Simulation summary

DFT-r2SCAN gives BaInI₃ in Pnma, orthorhombic a calculated density of 4.67 g/cc and a cohesive energy of the solid of 3.09 eV/atom.